Simulation summary

| compound | space group | case | method | result |
|---|---|---|---|---|
| 4H-carborundum | - | H interstitial adjacent to the N interstitial, 4H polytype, charge +1, Cs symmetry, local vibrational mode: the 5th highest of 5, in a phonon gap | DFT (r2SCAN) | share of the mode's kinetic energy (on a C 1.09 Å from the defect's H) 0.34; share of the mode's kinetic energy (on a nearby Si, the higher in share of 2 such) 0.12; share of the mode's kinetic energy (on a nearby Si, the lower in share of 2 such) 0.11; share of the mode's kinetic energy (on the defect's N) 0.09; share of the mode's kinetic energy (on a Si 1.76 Å from the defect's N) 0.06; share of the mode's kinetic energy (on the defect's H) 0.03 |
| InGaZnO4 | P2/m | Al on Ga's site next to a vacancy of Zn, Ga and Zn ordered in rows, charge -2, C1 symmetry, local vibrational mode: the only one found about its light atoms, mainly a stretch of O-Al | DFT (r2SCAN) | share of the mode's kinetic energy (on an O 1.77 Å from the defect's Al) 0.73; share of the mode's kinetic energy (on the defect's Al) 0.18 |
| alpha-aluminum(III) oxide | - | Ga-on-Al substitution adjacent to an O self-interstitial, charge 0, C1 symmetry, local vibrational mode: the only one, mainly a stretch of O-O | DFT (r2SCAN) | share of the mode's kinetic energy (on the defect's O) 0.50; share of the mode's kinetic energy (on an O 1.46 Å from the defect's O) 0.48; angle of the motion from the c axis (for the defect's O) 52 degrees |
| monoclinic hafnium(IV) oxide | - | Si-on-Hf substitution adjacent to an O self-interstitial, charge 0, at a 4-fold site of O, C1 symmetry, local vibrational mode: the highest of 2, mainly a stretch of O-O | DFT (r2SCAN) | share of the mode's kinetic energy (on an O 1.44 Å from the defect's O) 0.52; share of the mode's kinetic energy (on the defect's O) 0.46 |